{"compound": "orthorhombic EuRe2AlC", "space_group": "Cmcm", "method": "PBE+U", "formation energy per atom [eV atom⁻¹]": -0.05}
{"compound": "TiVSiGe", "space_group": "Pmm2", "method": "SevenNet-l3i5 (machine-learned potential)", "remark": "doubtful: it relaxed to a cell whose proportions differ from the given one's by over 8%", "formation energy per atom [eV atom⁻¹]": -0.41}
{"compound": "Ta3Al5", "space_group": "Pmmm", "method": "LAK", "remark": "doubtful: it includes the strain energy of another functional's geometry", "formation energy per atom [eV atom⁻¹]": -0.28}
{"compound": "trigonal Al2SeS", "space_group": "P3m1", "method": "MACE-MPA-0+D3(BJ) (machine-learned potential)", "formation energy per atom [eV atom⁻¹]": -0.77}
{"compound": "monoclinic SnGeSiSe6", "space_group": "Cc", "method": "SCAN", "remark": "doubtful: it includes the strain energy of another functional's geometry", "formation energy per atom [eV atom⁻¹]": -0.32}
{"compound": "monoclinic PtPdSi", "space_group": "Pm", "method": "LDA", "remark": "doubtful: it includes the strain energy of another functional's geometry", "formation energy per atom [eV atom⁻¹]": -0.73}
{"compound": "orthorhombic CaSrTi2O6", "space_group": "Amm2", "method": "MACE-MPA-0 (machine-learned potential)", "formation energy per atom [eV atom⁻¹]": -3.27}
{"compound": "rhombohedral MgZnSn2O6", "space_group": "R3", "method": "GGA-PBEsol", "formation energy per atom [eV atom⁻¹]": -1.87}